tantalum disilicide (TaSi2) (P6_222, No. 180), germanium impurity atoms dissolved, rich limits set by the pure elements or spontaneous vacancies, ignoring other compounds by r²SCAN (remark: this method missed its lab check) → equilibrium activation energy for diffusion by the Si vacancy mechanism, relative to its most stable site (Ta-rich limit) 1.98 eV, Si-rich equilibrium activation enthalpy of diffusion via V_Si, with its most stable site as the zero of energy 2.66 eV
CoSi2 (Fm-3m), dissolved Sn, rich limits set by the pure elements or spontaneous vacancies, ignoring other compounds by r²SCAN (remark: this method missed its lab check; this route is in doubt) → equilibrium activation energy for diffusion by the Si vacancy mechanism, relative to its most stable site (Co-rich limit) 2.99 eV, Si-rich equilibrium activation enthalpy of diffusion via V_Si, with its most stable site as the zero of energy 3.60 eV